r2SCAN+D3(BJ)-ATM+SOC gives a neutral Cu antisite on the Te site in CaCuLaSe$_2$Te (Cmcm) (36-atom cell, from the pure elements) (remark: doubtful: it includes the strain energy of another functional's geometry) a formation energy of 4.4 eV. r2SCAN+SOC predicts that an Ag substitutional on Pd (site 2 of 3) in As$_3$Ba$_2$BiPd$_4$ (C222) (1 in 12) has a density of electronic states g(E) within roughly 0.4 eV on either side of the Fermi level of 0.491 states/eV per atom. GGA-PBEsol predicts that Hf substituting for Y (5-fold site) in Y5Co2Si (Fmmm) (1 in 20) has a density of electronic states g(E) within roughly 0.4 eV on either side of the Fermi level of 1.000 states/eV per atom. r2SCAN+rVV10 gives Co$_2$NiPt$_6$(010) surface (Fmmm) (5.6 Å film) (remark: doubtful: it includes the strain energy of another functional's geometry) a surface formation energy of 2.1 J/m².